DFT-LDA gives Al2YKSb2 (space group Pmm2) (at p = 3 GPa) (remark: doubtful) a density of states within about 0.2 eV of the Fermi level of 0.326 states/eV per atom.